DFT results

formula & system & theory & remark & adsorption energy (negative values indicate binding) [eV] \\
\hline
MoCl5 adsorbed on Mo(110) precovered with 14.3 Zn per nm² & 1.12 nm² cell & rev-vdW-DF2 & this method missed its lab check on clean surfaces & -2.75 \\